r²SCAN+rVV10 predicts that BN(0001) (P6_3/mmc) on a Mg3Sb2(10-11) (P-3m1) substrate has a separation work of 0.314 J m-2, a shortest distance across the interface of 2.57 Å and an interface dipole Δ of -0.856 eV.
HSE06 + SOC predicts that the interface of Si with Si0.5Ge0.4375Sn0.0625, strained to Si0.625Ge0.375 (001) has a CBO (Si0.5Ge0.4375Sn0.0625 − Si) of 0.368 eV, a VBO (Si − Si0.5Ge0.4375Sn0.0625) of -0.463 eV, a calculated band gap Eg of Si of 0.875 eV and a calculated band gap Eg of Si0.5Ge0.4375Sn0.0625 of 0.780 eV.
r²SCAN gives tetragonal Ca2TbMgMn3As3O3 [P4/nmm, #129] an E_f of -1.95 eV atom⁻¹.
r²SCAN predicts that NiSi/GaP(100) has a specific interfacial energy of 1.32 J m-2.